Calculations on triclinic CdSnGeAsP [P1] with r2SCAN+rVV10 yield an elongation of the equilibrium shape of 1.04, a flatness of the equilibrium shape of 1.106, a share of the equilibrium shape on its main form of face of 19 %, a mean surface energy of the equilibrium shape of 0.72 J/m², a formation energy of a 5 nm particle of 0.081 eV per atom and a sphericity of the equilibrium shape of 0.93. Calculations on monoclinic Fe3Al8 [C2/c] with DFT-r2SCAN yield an elongation of the equilibrium shape of 1.05, a flatness of the equilibrium shape of 1.04, a share of the equilibrium shape on its main form of face of 15 %, a mean surface energy of the equilibrium shape of 1.641 J/m², a formation energy of a 5 nm particle of -0.048 eV per atom and a sphericity of the equilibrium shape of 0.96. Calculations on tetragonal MgZnSn2As4 [I-4] with r2SCAN+rVV10 yield an elongation of the equilibrium shape of 1.04, a flatness of the equilibrium shape of 1, a share of the equilibrium shape on its main form of face of 32 %, a mean surface energy of the equilibrium shape of 0.815 J/m², a formation energy of a 5 nm particle of -0.151 eV per atom and a sphericity of the equilibrium shape of 0.96. Calculations on monoclinic Sc3AsTe2 [C2/m] with r2SCAN+rVV10 yield an elongation of the equilibrium shape of 1.01, a flatness of the equilibrium shape of 1, a share of the equilibrium shape on its main form of face of 67 %, a mean surface energy of the equilibrium shape of 0.66 J/m² and a formation energy of a 5 nm particle of -1.315 eV per atom. With DFT-r2SCAN, we obtain for C14 ZrAl2 [P6_3/mmc] an elongation of the equilibrium shape of 1.02, a flatness of the equilibrium shape of 1, a share of the equilibrium shape on its main form of face of 26 %, a mean surface energy of the equilibrium shape of 1.77 J/m², a formation energy of a 5 nm particle of -0.368 eV per atom and a sphericity of the equilibrium shape of 0.98. Calculations on GeVO2 [R-3m] with DFT-r2SCAN yield an elongation of the equilibrium shape of 1, a flatness of the equilibrium shape of 1.72, a share of the equilibrium shape on its main form of face of 37 %, a mean surface energy of the equilibrium shape of 0.64 J/m², a formation energy of a 5 nm particle of -1.761 eV per atom and a sphericity of the equilibrium shape of 0.89. Calculations on trigonal NiCu2 [P-3m1] with r2SCAN+rVV10 yield an elongation of the equilibrium shape of 1, a flatness of the equilibrium shape of 1.063, a mean surface energy of the equilibrium shape of 2.18 J/m², a formation energy of a 5 nm particle of 0.211 eV per atom and a sphericity of the equilibrium shape of 0.93. Calculations on tetragonal ScZr4N4 [I4/m] with DFT-r2SCAN yield an elongation of the equilibrium shape of 1, a flatness of the equilibrium shape of 1.03, a share of the equilibrium shape on its main form of face of 59.6 %, a mean surface energy of the equilibrium shape of 1.61 J/m², a formation energy of a 5 nm particle of -1.589 eV per atom and a sphericity of the equilibrium shape of 0.82. Calculations on Ca2Ni2Zn [Immm] with r2SCAN+rVV10 yield an elongation of the equilibrium shape of 1.09, a flatness of the equilibrium shape of 1.14, a share of the equilibrium shape on its main form of face of 28 %, a mean surface energy of the equilibrium shape of 1.073 J/m², a formation energy of a 5 nm particle of -0.027 eV per atom and a sphericity of the equilibrium shape of 0.95. With DFT-r2SCAN, we obtain for monoclinic Zr5N6 [C2/m] an elongation of the equilibrium shape of 1.02, a flatness of the equilibrium shape of 1.006, a share of the equilibrium shape on its main form of face of 65 %, a mean surface energy of the equilibrium shape of 1.32 J/m², a formation energy of a 5 nm particle of -1.680 eV per atom and a sphericity of the equilibrium shape of 0.82. With DFT-r2SCAN, we obtain for tetragonal La2Ni4ZnSi3 [P-4m2] an elongation of the equilibrium shape of 1, a flatness of the equilibrium shape of 1.05, a share of the equilibrium shape on its main form of face of 43.7 %, a mean surface energy of the equilibrium shape of 1.33 J/m², a formation energy of a 5 nm particle of -0.509 eV per atom and a sphericity of the equilibrium shape of 0.95. With DFT-r2SCAN, we obtain for monoclinic NdPd3Si2 [C2/m] an elongation of the equilibrium shape of 1.05, a flatness of the equilibrium shape of 1.01, a share of the equilibrium shape on its main form of face of 33.4 %, a mean surface energy of the equilibrium shape of 1.40 J/m², a formation energy of a 5 nm particle of -0.716 eV per atom and a sphericity of the equilibrium shape of 0.94. Calculations on tetragonal Sc3Hf2Si4 [P4_12_12] with DFT-r2SCAN yield an elongation of the equilibrium shape of 1.01, a flatness of the equilibrium shape of 1, a share of the equilibrium shape on its main form of face of 25 %, a mean surface energy of the equilibrium shape of 1.70 J/m², a formation energy of a 5 nm particle of -0.582 eV per atom and a sphericity of the equilibrium shape of 0.96. Calculations on monoclinic YTiO3F [C2/m] with DFT-r2SCAN yield an elongation of the equilibrium shape of 1.02, a flatness of the equilibrium shape of 1.16, a share of the equilibrium shape on its main form of face of 34 %, a mean surface energy of the equilibrium shape of 0.76 J/m², a formation energy of a 5 nm particle of -3.658 eV per atom and a sphericity of the equilibrium shape of 0.87. With DFT-r2SCAN, we obtain for La6NbO12 [R-3] (remark: with most of the surface rearranged) an elongation of the equilibrium shape of 1.31, a flatness of the equilibrium shape of 1, a share of the equilibrium shape on its main form of face of 84 %, a mean surface energy of the equilibrium shape of 0.54 J/m², a formation energy of a 5 nm particle of -3.407 eV per atom and a sphericity of the equilibrium shape of 0.83. Calculations on hexagonal Sc2InSe [P6_3/mmc] with r2SCAN+rVV10 yield an elongation of the equilibrium shape of 1.6, a flatness of the equilibrium shape of 1, a share of the equilibrium shape on its main form of face of 50 %, a mean surface energy of the equilibrium shape of 1.02 J/m², a formation energy of a 5 nm particle of -0.965 eV per atom and a sphericity of the equilibrium shape of 0.92. With DFT-r2SCAN, we obtain for D022 VPd3 [I4/mmm] an elongation of the equilibrium shape of 1, a flatness of the equilibrium shape of 1.02, a mean surface energy of the equilibrium shape of 1.78 J/m², a formation energy of a 5 nm particle of -0.072 eV per atom, a sphericity of the equilibrium shape of 0.94 and a share of the equilibrium shape on {001} of 1.4 %. Calculations on tetragonal AgMg2GaTe4 [I-42m] with r2SCAN+rVV10 yield an elongation of the equilibrium shape of 1.02, a flatness of the equilibrium shape of 1, a share of the equilibrium shape on its main form of face of 57 %, a mean surface energy of the equilibrium shape of 0.45 J/m², a formation energy of a 5 nm particle of -0.534 eV per atom and a sphericity of the equilibrium shape of 0.92. With DFT-r2SCAN, we obtain for MnCo5Al2 [I4/mmm] an elongation of the equilibrium shape of 1.024, a flatness of the equilibrium shape of 1, a mean surface energy of the equilibrium shape of 2.39 J/m², a formation energy of a 5 nm particle of -0.075 eV per atom and a sphericity of the equilibrium shape of 0.95. With DFT-r2SCAN, we obtain for huanzalaite (MgWO4) an elongation of the equilibrium shape of 1.086, a flatness of the equilibrium shape of 1.47, a share of the equilibrium shape on its main form of face of 24 %, a mean surface energy of the equilibrium shape of 0.88 J/m², a formation energy of a 5 nm particle of -2.586 eV per atom and a sphericity of the equilibrium shape of 0.90. With r2SCAN+rVV10, we obtain for stannite-type Cu2CdSiTe4 an elongation of the equilibrium shape of 1, a flatness of the equilibrium shape of 1.25, a share of the equilibrium shape on its main form of face of 42 %, a mean surface energy of the equilibrium shape of 0.53 J/m², a formation energy of a 5 nm particle of -0.089 eV per atom and a sphericity of the equilibrium shape of 0.946. Calculations on Ta5W4 [I4/mmm] with DFT-r2SCAN yield an elongation of the equilibrium shape of 1.01, a flatness of the equilibrium shape of 1, a share of the equilibrium shape on its main form of face of 44 %, a mean surface energy of the equilibrium shape of 3.07 J/m², a formation energy of a 5 nm particle of 0.322 eV per atom and a sphericity of the equilibrium shape of 0.95. Calculations on orthorhombic Fe3Ir13 [Amm2] with DFT-r2SCAN yield an elongation of the equilibrium shape of 1.003, a flatness of the equilibrium shape of 1, a mean surface energy of the equilibrium shape of 2.46 J/m² and a formation energy of a 5 nm particle of 0.220 eV per atom. Calculations on perovskite-type GdRh3B with DFT-r2SCAN yield an elongation of the equilibrium shape of 1, a flatness of the equilibrium shape of 1, a share of the equilibrium shape on its main form of face of 37 %, a mean surface energy of the equilibrium shape of 2.175 J/m², a formation energy of a 5 nm particle of -0.544 eV per atom and a sphericity of the equilibrium shape of 0.97. Calculations on Ru7IrO16 [Immm] with DFT-r2SCAN yield an elongation of the equilibrium shape of 1.11, a flatness of the equilibrium shape of 1.024, a mean surface energy of the equilibrium shape of 1.48 J/m², a formation energy of a 5 nm particle of -1.036 eV per atom and a sphericity of the equilibrium shape of 0.90. With DFT-r2SCAN, we obtain for orthorhombic Ba2SiO4 [Pnma] an elongation of the equilibrium shape of 1.024, a flatness of the equilibrium shape of 1.16, a share of the equilibrium shape on its main form of face of 24 %, a mean surface energy of the equilibrium shape of 0.79 J/m², a formation energy of a 5 nm particle of -3.163 eV per atom and a sphericity of the equilibrium shape of 0.94. With r2SCAN+rVV10, we obtain for La2Cu5Zn12 [R-3m] an elongation of the equilibrium shape of 1, a flatness of the equilibrium shape of 1.011, a share of the equilibrium shape on its main form of face of 27 %, a mean surface energy of the equilibrium shape of 1.47 J/m², a formation energy of a 5 nm particle of -0.088 eV per atom and a sphericity of the equilibrium shape of 0.97. Calculations on BaInF5 [P21/c] with DFT-r2SCAN yield an elongation of the equilibrium shape of 1.52, a flatness of the equilibrium shape of 1.22, a share of the equilibrium shape on its main form of face of 30 %, a mean surface energy of the equilibrium shape of 0.432 J/m², a formation energy of a 5 nm particle of -3.372 eV per atom and a sphericity of the equilibrium shape of 0.87. With r2SCAN+rVV10, we obtain for CsNaS [P4/nmm] an elongation of the equilibrium shape of 1, a flatness of the equilibrium shape of 1.83, a share of the equilibrium shape on its main form of face of 42 %, a mean surface energy of the equilibrium shape of 0.35 J/m², a formation energy of a 5 nm particle of -1.236 eV per atom and a sphericity of the equilibrium shape of 0.88. Calculations on hexagonal MoRu7 [P-6m2] with DFT-r2SCAN yield an elongation of the equilibrium shape of 1, a flatness of the equilibrium shape of 1.05, a share of the equilibrium shape on its main form of face of 33 %, a mean surface energy of the equilibrium shape of 3.06 J/m², a formation energy of a 5 nm particle of 0.293 eV per atom and a sphericity of the equilibrium shape of 0.95. Calculations on tetragonal Lu2IrIn [P4/mmm] with r2SCAN+rVV10 yield an elongation of the equilibrium shape of 1, a flatness of the equilibrium shape of 1.01, a mean surface energy of the equilibrium shape of 1.36 J/m², a formation energy of a 5 nm particle of -0.566 eV per atom and a sphericity of the equilibrium shape of 0.94. With r2SCAN+rVV10, we obtain for tetragonal Ca2Bi [I4/mmm] an elongation of the equilibrium shape of 1, a flatness of the equilibrium shape of 1.1, a share of the equilibrium shape on its main form of face of 30 %, a mean surface energy of the equilibrium shape of 0.69 J/m², a formation energy of a 5 nm particle of -0.757 eV per atom and a sphericity of the equilibrium shape of 0.93.